Simulation summary

Q: What does r2SCAN give for Y2Ca2CSb2 in P-6m2 (remark: doubtful: so small a gap may close between the k-points)?
A: The calculated band gap Eg is 0.09 eV.